With PBEsol ΔSCF on r2SCAN+rVV10 geometries, we obtain for a surface O atom (bonded to 3 Al, and to Zn of the adsorbate; 0.2 Å below the adsorbate-free surface's top heavy atom; one of 3 alike) beside reacted ZnEt2 (split into C2H5Zn (on O) and C2H5 (on Al)) on clean α-Al2O3(0001) surface (coverage 0.73 per nm²) (remark: its lab check passed, but had no case like this; other products may be lower) an O 1s binding energy (referenced to the vacuum level of the adsorbate-free surface, calibrated to one measured line) of 535.82 eV and an EB(O 1s) − EB(substrate O 1s) of 0.36 eV.